Computed values

orthorhombic HgO, ε_biax = +1% in the (001) plane by PBEsol+D3(BJ) (remark: doubtful: it relaxed to a cell whose proportions differ from the given one's by over 8%) → computed band gap 0.24 eV; vs observed: unstrained HgO (montroydite, Pnma): band gap 1.9 eV
orthorhombic Ca₂RbCl₅ in Immm by DFT-LDA → elastic Debye temperature θD 271.7 K
tetragonal Pb₂CdMgSb₄ in I-4 by TASK → DOS within ~0.2 eV of EF 0.020 states/eV per atom
monoclinic Zn₃BeTe₂S₂ in C2 by r²SCAN+D3(BJ) (remark: doubtful: it includes the strain energy of another functional's geometry) → formation energy per atom -0.75 eV/atom
tetragonal MoKCs₂BrF₅ in I4mm by HSE06 hybrid DFT → a 6.705 Å, lattice parameter c 10.88 Å, theoretical density 3.910 g/cm³, average nearest-neighbor distance 2.376 Å, shortest Cs nearest-neighbour distance 3.025 Å, maximum first-shell bond length around cesium 3.025 Å
monoclinic Hf₄CO in P2/m by MACE-MPA-0 (machine-learned potential) → bulk modulus 168 GPa
orthorhombic NiSbO₂ in C222₁, uniaxially strained by +2% along [100] by DFT (PBEsol) → DOS within ~0.2 eV of EF 0.196 states/eV per atom, spin polarisation of the electronic states near the Fermi level -71.70 %, largest local magnetic moment (spin contribution) 0.929 Bohr magnetons, E(ε) − E(0) 1.480 meV/atom, stress along the uniaxial loading direction (positive for tension) 1.807 GPa
Y4SbP2Se in P2/m by HSE06 hybrid DFT → computed band gap 0.00 eV
tungstenite (WS₂) in P6₃/mmc, +2.25% shear, axes [11-20] and [0001] by GFN1-xTB (tight binding) (remark: doubtful: it relaxed to a cell whose proportions differ from the given one's by over 8%) → computed band gap 1.84 eV; vs observed: unstrained WS2 (P63/mmc): band gap 1.4 eV (bulk, indirect)
orthorhombic MnTe in Cmc2₁, uniaxially strained by +1.6% along [100] by MACE-MPA-0 (machine-learned potential) (remark: doubtful) → E(ε) − E(0) 0.811 meV/atom, stress along the uniaxial loading direction (positive for tension) 0.495 GPa
rhombohedral RhHgF₆ in R-3 by HISS → largest local magnetic moment (spin contribution) 0.722 Bohr magnetons
tetragonal Ag₂Na₂Cl₃Br in P4/mmm by r2SCAN meta-GGA → formation energy per atom -1.32 eV/atom
trigonal SnInAuAg₃ in P3m1 by DFT (PBEsol) → average volume per atom 18.9 Å³/atom
CsZnSbBr4Cl2 in C2 by PET-OMat-S (machine-learned potential) → VRH shear modulus G 4.02 GPa, E_Hill 10.87 GPa, highest phonon frequency at q = 0 for the cell used in the calculation 213.9 cm^-1, ΔE_mix vs. P312 CsZnSbCl₆ and P312 CsZnSbBr₆ -0.002 meV/atom, polycrystalline Poisson's ratio ν (Hill average) 0.353, longitudinal wave speed cL in a polycrystal 2.271 km s⁻¹
tetragonal PbSrCl₄ in P4/mmm by rSCAN → average volume per atom 28.2 Å³/atom
orthorhombic IrTi in Pnma by optB88-vdW → computed band gap 0.00 eV; vs observed: IrTi (phase not stated): band gap 0 eV (a metal, no gap)
CaH2 in Fm-3m by DFT (PBEsol) → VRH shear modulus G 32.72 GPa, E_Hill 79.48 GPa, ΔE (vs. Pnma phase) 46.23 meV/atom, polycrystalline Poisson's ratio ν (Hill average) 0.215, longitudinal wave speed cL in a polycrystal 7.058 km s⁻¹, S-wave velocity of the polycrystalline material 4.254 km s⁻¹
tetragonal ordered Cd₀.₅Zn₀.₅Te in P-4m2 by HISS → computed band gap 2.15 eV
tetragonal Sn₄Co₂Fe in I4/mmm by DFT (PBEsol) → S-wave velocity of the polycrystalline material 1.877 km s⁻¹, elastic Debye temperature θD 245.6 K
rhombohedral ScC₃O₆H₃ in R3m by HSE06 hybrid DFT → computed band gap 5.38 eV
trigonal BiMnSbO₆ in P312 by PET-OMat-S (machine-learned potential) → average volume per atom 13.4 Å³/atom
Ba2PtCu in Amm2 by MACE-MPA-0 (machine-learned potential) → lowest zone-centre optic mode frequency (negative when imaginary) 57.60 cm^-1
orthorhombic Ge₃SeTe₂ in Immm by PET-OMAD-S (machine-learned potential) → formation energy per atom -0.13 eV/atom
orthorhombic AlGaPSb in Pmm2, ε_biax = +3% in the (010) plane, all other strains zero by HSE06 hybrid DFT → computed band gap 0.60 eV